First-principles data

Crystal & Symmetry & Theory & Average of the 7 shortest interatomic distances from the Pt site [Å] \\
\hline
Zr7PtSi8 & Cm & r2SCAN & 2.752 \\